Within DFT (PBE), a neutral Mn vacancy in Sr2MnO4 (I4/mmm) (28-atom cell, from the pure elements) is found to have a formation enthalpy of 8.25 eV.

Within DFT (r2SCAN), a neutral Hf monovacancy (VHf) in FeB-type HfSi (32-atom cell, Hf-rich growth conditions) is found to have a formation enthalpy of 3.66 eV.

A neutral Ta monovacancy (VTa) (site 1 of 3) in Ta₃MoSe₈ (P1, #1) (24-atom supercell, referenced to the pure elements) was studied in PBE+D3(BJ), where its formation enthalpy equals 4.01 eV.

Within SevenNet-0+D3(BJ) (machine-learned potential), the neutral Cu interstitial (Cuᵢ) in Ba₂Ta₂O₇ (Imma, #74) (44-atom supercell, referenced to the pure elements) is found to have a formation enthalpy of 3.34 eV.

Within PET-OMAD-S (machine-learned potential), a neutral Ge vacancy (next to 1 S and 5 Te) in Ge4STe3 (Pm) (32-atom cell, from the pure elements) is found to have a formation enthalpy of 0.28 eV.

A neutral W antisite on the Mo site (WMo) in WMoS₂Se₂ (P3m1, #156) (24-atom supercell, referenced to the pure elements) was studied in DFT (PBEsol) (remark: doubtful: it includes the strain energy of another functional's geometry), where its formation enthalpy equals 0.33 eV.

A neutral Zr monovacancy (VZr) (site 1 of 2) in Zr₄Co₄BiSb₃ (P4̄3m, #215) (24-atom supercell, referenced to the pure elements) was studied in DFT (PBE), where its formation enthalpy equals 3.93 eV.

A neutral Al interstitial (Alᵢ) in Ga₅AlN₆ (P31m, #157) (36-atom supercell, referenced to the pure elements) was studied in SCAN (remark: doubtful: it includes the strain energy of another functional's geometry), where its formation enthalpy equals 6.54 eV.

A neutral Mo vacancy in WMoS4 (P-6m2) (24-atom cell, from the pure elements) was studied in vdW-DF2 (remark: doubtful: it includes the strain energy of another functional's geometry), where its formation enthalpy equals 5.28 eV.

Within r2SCAN+SOC, a neutral Ag antisite on the Zn site (AgZn) in Li₆AgZn (R3̄m, #166) (32-atom supercell, referenced to the pure elements) (remark: doubtful: it includes the strain energy of another functional's geometry) is found to have a formation enthalpy of -0.14 eV.

A neutral O vacancy in TiSiN2O (Cc) (30-atom cell, from the pure elements) was studied in DFT (PBE), where its formation enthalpy equals 5.51 eV.

Within DFT (r2SCAN), a neutral Mo monovacancy (v_{Mo}) (site 1 of 2) in VMo₃N₄ (P3̄m1, #164) (32-atom supercell, referenced to the pure elements) is found to have a formation enthalpy of 1.77 eV.

Within DFT (PBE), a neutral Sn antisite on the Si site (SnSi) in Sn₃SiGe₄ (Cm, #8) (-0.5% biaxial strain in the (112̄0) plane of the ordered structure, 32-atom supercell, referenced to the pure elements) is found to have a formation enthalpy of -0.32 eV.

A neutral Ni monovacancy (VNi) (site 3 of 3) in HfZrNi₂Al₂ (P6̄2m, #189) (36-atom supercell, referenced to the pure elements) was studied in DFT (PBE) (remark: doubtful: it includes the strain energy of another functional's geometry), where its formation enthalpy equals 1.56 eV.

A neutral Zr vacancy in ZrW2 (Fd-3m) (24-atom cell, W-rich) was studied in PET-OMAD-S (machine-learned potential), where its formation enthalpy equals 5.10 eV.

Within DFT (PBEsol), a neutral O monovacancy (VO) (site 1 of 5) in Ba₃Sr₂Ta₂Nb₂O₁₅ (P3m1, #156) (24-atom supercell, referenced to the pure elements) is found to have a formation enthalpy of 5.84 eV.